With r2SCAN+rVV10//rev-vdW-DF2, we obtain for Ni(CH2CHCH2)2 adsorbed on Ni/Si-terminated NiSi(010) (axes b < a < c) (remark: the same calculation in rev-vdW-DF2 missed its lab check; some starts fell apart, so it may be short-lived) an adsorption energy E_ads (negative = bound) of -4.00 eV and a formation energy (reference species: Ni(s), CH4(g), H2(g)) of 4.07 eV.
With rev-vdW-DF2, we obtain for Ru(C6H6)(chd) adsorbed on Al-terminated RuAl(100) precovered with 1.2 chd per nm² (1.61 nm² cell, chd: 1,3-cyclohexadiene) (remark: this method missed its lab check on clean surfaces) an adsorption energy E_ads (negative = bound) of -0.78 eV and an adsorption energy difference from the bare surface (positive if weaker) of -0.15 eV.
With rev-vdW-DF2, we obtain for chd adsorbed on Ru(0001) precovered with 11.8 H per nm² (1.02 nm² cell, chd: 1,3-cyclohexadiene) (remark: this method missed its lab check on clean surfaces) an adsorption energy E_ads (negative = bound) of -1.74 eV and an adsorption energy difference from the bare surface (positive if weaker) of 0.73 eV.
With HSE06-D3//r2SCAN+rVV10, we obtain for O2 adsorbed on GaN(10-10) with one NH2 on each top Ga and one H on each top N (coverage 1.01 per nm², intact) (remark: not checked against measurements) an adsorption energy (negative if bound) of -0.10 eV.
With HSE06-D3//r2SCAN+rVV10, we obtain for CH4 on 1 ML Cl-capped Ge(111) (one Cl atop each top Ge) (coverage 0.80 per nm², intact) (remark: not checked against measurements) an adsorption energy (negative if bound) of -0.11 eV.
With RPBE//rev-vdW-DF2, we obtain for SiH3N(CH3)2 on Co/Si-terminated CoSi(100) with 3.4 preadsorbed CH2CHCH2 per nm² (1.17 nm² cell) (remark: the same calculation in rev-vdW-DF2 missed its lab check on clean surfaces; an adsorbed state may be short-lived; it may split as it lands) an adsorption energy E_ads (negative = bound) of 0.96 eV and an adsorption energy difference from the bare surface (positive if weaker) of 1.77 eV.
With optB88-vdW//rev-vdW-DF2, we obtain for chd adsorbed on Mo(110) precovered with 2.3 (Cp) per nm² (1.75 nm² cell, chd: 1,3-cyclohexadiene) (remark: the same calculation in rev-vdW-DF2 missed its lab check on clean surfaces) an adsorption energy E_ads (negative = bound) of -2.04 eV.
With rev-vdW-DF2, we obtain for atomic I adsorbed on Si-terminated MnP-type RhSi(011) (axes b < a < c) precovered with 12.6 Si per nm² (1.58 nm² cell) (remark: this method missed its lab check on clean surfaces; the search may have missed a lower arrangement of the layer) an adsorption energy E_ads (negative = bound) of -2.56 eV and an adsorption energy difference from the bare surface (positive if weaker) of 0.01 eV.
Calculations on Ni(acac)2 adsorbed on Al-terminated NiAl(100) (acac: acetylacetonate) with rev-vdW-DF2 (remark: this method missed its lab check) yield an adsorption energy E_ads (negative = bound) of -6.69 eV and a formation energy ΔEf with respect to solid nickel and gaseous CH4, H2O and H2 of 4.46 eV.
Calculations on SiF4 adsorbed on Si-terminated IrSi(011) (b < a < c) precovered with 5.1 Cl nm⁻² (1.57 nm² cell) with optB88-vdW//rev-vdW-DF2 (remark: the same calculation in rev-vdW-DF2 missed its lab check on clean surfaces) yield an adsorption energy E_ads (negative = bound) of -0.31 eV and an adsorption energy difference from the bare surface (positive if weaker) of 0.00 eV.
Calculations on cyclo[C(CH3)CH2CH2CH2CH] on the Al-terminated (110) surface of D0₂₃ ZrAl3 with optB88-vdW//rev-vdW-DF2 (remark: the same calculation in rev-vdW-DF2 missed its lab check) yield an adsorption energy E_ads (negative = bound) of -0.98 eV and a ΔE_form (ref. CH4(g) and H2(g)) of 4.26 eV.
With ωB97M-V//r2SCAN+rVV10, we obtain for Si(OEt)4 adsorbed on bare monoclinic HfO2(001) (coverage 0.95 per nm², intact) (remark: not checked against measurements; partly dissociated, with a bond stretched by over 18%; the surface is metastable, as it has a lower form; at best metastable, as a reacted form is lower in r2SCAN+rVV10) an adsorption energy (negative if bound) of -3.86 eV.
Calculations on C2H4 on the (111) face of fluorinated bixbyite Y2O3 with 3.1 bridging F/nm² (coverage 0.52 per nm², intact) with HSE06-D3//r2SCAN+rVV10 (remark: not checked against measurements) yield an adsorption energy (negative if bound) of -0.63 eV.
With RPBE//rev-vdW-DF2, we obtain for Pt(111) with adsorbed AlH3(N(CH3)3) (remark: the same calculation in rev-vdW-DF2 missed its lab check) an adsorption energy E_ads (negative = bound) of 0.31 eV and a formation energy ΔEf with respect to solid aluminum and gaseous CH4, NH3 and H2 of 3.69 eV.
With r2SCAN+rVV10, we obtain for F2 on chlorinated rutile TiO2(110) (2.6 terminal Cl and 2.6 bridging Cl per nm²) (coverage 0.87 per nm², intact) (remark: not checked against measurements; depends on the slab's thickness; at best metastable, as a reacted form is lower in r2SCAN+rVV10) an adsorption energy (negative if bound) of -0.33 eV.
With RPBE//rev-vdW-DF2, we obtain for Cu(Me-amd) adsorbed on Al-terminated θ-CuAl2(001) precovered with 2.7 CH3CH(CH2)CH3 per nm² (1.46 nm² cell, Me-amd: N,N'-dimethylacetamidinate) (remark: the same calculation in rev-vdW-DF2 missed its lab check on clean surfaces; the surface itself rearranges; the search may have missed a lower arrangement of the layer) an adsorption energy E_ads (negative = bound) of -2.48 eV.